Simulation summary

- BaMgOPo (space group P6$_3$mc), +3% biaxial strain in the (0001) plane: PET-MAD-S 1.6 (machine-learned potential) lowest ω$_{opt}$(Γ) (< 0 if imaginary) 39.87 cm-1
- Hg$_2$Li$_2$PSb (space group R3m): r²SCAN lowest ω$_{opt}$(Γ) (< 0 if imaginary) 27.13 cm-1
- AlCuMo$_2$ (space group P4/mmm): SOGGA11 lowest ω$_{opt}$(Γ) (< 0 if imaginary) 127.5 cm-1
- Al$_2$O$_3$ (space group Cmc2$_1$): GGA-PBEsol lowest ω$_{opt}$(Γ) (< 0 if imaginary) 152.7 cm-1, orientation-averaged phonon thermal conductivity at 300 K 25.68 W/(m K), orientation-averaged phonon thermal conductivity at 300 K for isotopically pure material 25.72 W/(m K); vs measured: Al2O3 (phase not stated): thermal conductivity 40 W/(m K) (273.2 K, typical value)
- chalcopyrite CdSb$_2$Sn: PET-OMAD-S (machine-learned potential) lowest ω$_{opt}$(Γ) (< 0 if imaginary) 44.32 cm-1
- F$_2$Mn$_2$OSr$_2$Te$_2$ (space group I4/mmm): r²SCAN lowest ω$_{opt}$(Γ) (< 0 if imaginary) 70.70 cm-1
- Be$_2$CdS$_2$Se (space group Imm2), +1.6% uniaxial strain along [100], other dimensions held: GGA-PBEsol lowest ω$_{opt}$(Γ) (< 0 if imaginary) 84.12 cm-1, average high-frequency dielectric constant 6.191, zero-frequency electronic refractive index (directional average) 2.488
- NbSi$_2$Ti$_2$ (space group P4/mbm), +3% uniaxial strain along [110], other dimensions held: r²SCAN lowest ω$_{opt}$(Γ) (< 0 if imaginary) 120.8 cm-1
- Bi$_3$Nb$_2$Ta (space group I4$_1$md): r²SCAN lowest ω$_{opt}$(Γ) (< 0 if imaginary) 33.23 cm-1
- MgCdHg2S4 (space group Pm): HSE lowest ω$_{opt}$(Γ) (< 0 if imaginary) 27.05 cm-1
- Ca$_3$SSe$_2$ (space group P$\bar{3}$m1): optPBE-vdW lowest ω$_{opt}$(Γ) (< 0 if imaginary) 96.19 cm-1
- Ga$_2$S$_3$TeTl$_2$ (space group P3m1), at 1.5 GPa: rVV10 lowest ω$_{opt}$(Γ) (< 0 if imaginary) 19.76 cm-1